bilayer of a-HfO2 on top of a-In3GaZn2O8, O vacancy (charge +2; 4.0 Å into the amorphous In3GaZn2O8 from the interface; nearest its centre are O at 0.2 Å, In at 2.1 Å and In at 2.1 Å) in a stack by PBEsol on HSE06 geometries (remark: atoms' shifts narrowly missed their lab check; one small model of the interface; atoms move off their sites; the defect has rebonded away from its first site) => defect-induced initial-state O 1s core-level shift for one atom 2.8 Å from the defect center 0.47 eV, defect-induced O 1s core-level binding energy shift (initial-state approximation, single atom at 3.0 Å from the defect centre, lower-valued of 2 groups there) 0.46 eV, change in O 1s binding energy on introducing the defect (initial-state model, single atom, higher in value of 2 kinds of site 3.0 Å from the defect centre) 0.57 eV, defect-induced initial-state O 1s core-level shift for one atom 3.2 Å from the defect center 0.60 eV, defect-induced O 1s core-level binding energy shift (initial-state approximation, single atom at 3.3 Å from the defect centre, lower-valued of 2 groups there) 0.37 eV, change in O 1s binding energy on introducing the defect (initial-state model, single atom, higher in value of 2 kinds of site 3.3 Å from the defect centre) 0.45 eV
amorphous HfO2 between Ti3AlC(001) electrodes, Al on Hf's site (2.9 Å into the amorphous HfO2 from the electrode's outer plane; nearest its centre are Al at 0.0 Å, O at 1.7 Å and O at 1.8 Å) in a stack by PBEsol on r²SCAN geometries (remark: atoms' shifts narrowly missed their lab check; one small model of the interface; includes a wider rearrangement of the stack; the stack's own moments are left out) => defect-induced initial-state O 1s core-level shift for one atom 3.1 Å from the defect center -0.47 eV, defect-induced initial-state O 1s core-level shift for one atom 3.2 Å from the defect center 0.12 eV, defect-induced initial-state Al 2p core-level shift for one atom 3.2 Å from the defect center 0.68 eV, defect-induced initial-state Hf 4f core-level shift for one atom 3.3 Å from the defect center 0.18 eV, defect-induced initial-state Ti 2p core-level shift for one atom 3.4 Å from the defect center -0.10 eV, mean initial-state O 1s core-electron binding energy shift (ΔCEBE) induced by the defect on 2 atoms lying 3.4 Å from its centre 0.10 eV
amorphous Al2O3 on amorphous InGa3Zn2O8, interstitial O (charge 0; 6.4 Å into the amorphous InGa3Zn2O8 from the interface; nearest its centre are O at 0.0 Å, Ga at 1.9 Å and Zn at 2.0 Å) in a stack by PBEsol on HSE06 geometries (remark: atoms' shifts narrowly missed their lab check; one small model of the interface; includes a wider rearrangement of the stack; atoms move off their sites) => mean initial-state O 1s core-electron binding energy shift (ΔCEBE) induced by the defect on 2 atoms lying 3.3 Å from its centre -0.03 eV, defect-induced initial-state Zn 2p core-level shift for one atom 3.3 Å from the defect center 0.01 eV, defect-induced initial-state O 1s core-level shift for one atom 3.5 Å from the defect center 0.04 eV
SiO2/Si(001) interface, regular Si-Si bond with added 2 F (charge 0; 1.1 Å into the amorphous SiO2 from the interface; nearest its centre are Si at 1.2 Å, F at 1.4 Å and O at 1.5 Å) in a stack by PBEsol on HSE06 geometries (remark: atoms' shifts narrowly missed their lab check; one small model of the interface; atoms move off their sites) => defect-induced initial-state O 1s core-level shift for one atom 3.3 Å from the defect center -0.06 eV, defect-induced Si 2p core-level binding energy shift (initial-state approximation, single atom at 3.4 Å from the defect centre, lower-valued of 2 groups there) 0.01 eV, change in Si 2p binding energy on introducing the defect (initial-state model, single atom, higher in value of 2 kinds of site 3.4 Å from the defect centre) 0.08 eV, defect-induced initial-state O 1s core-level shift for one atom 3.6 Å from the defect center 0.01 eV, defect-induced initial-state Si 2p core-level shift for one atom 3.6 Å from the defect center 0.16 eV, defect-induced initial-state O 1s core-level shift for one atom 3.7 Å from the defect center 0.06 eV